Zr5Ga3O (space group P6_3/mcm); r2SCAN meta-GGA; mean net atomic charge of Zr from Bader analysis: 1.29 e; mean net atomic charge of Ga from Bader analysis: -1.67 e; mean net atomic charge of O from Bader analysis: -1.46 e
Tl3MnSn2Se6 (space group C2/m); r²SCAN+rVV10; DOS at EF: 0.24 per eV per atom
PaTc2Al (space group P4/mmm); r2SCAN meta-GGA; unscreened plasma frequency: 5.70 eV; square root of the mean-square Fermi velocity: 5.09 ×10⁵ m/s; λ × ρ0: 8.51 ×10⁻¹⁶ Ω m²; lowest Drude plasma frequency: 4.97 eV; ωp,max: 6.92 eV; ρλ product along the best axis: 6.32 ×10⁻¹⁶ Ω m²
Hf2MnZn6 (space group P-3m1); r2SCAN meta-GGA; DOS at EF: 0.53 per eV per atom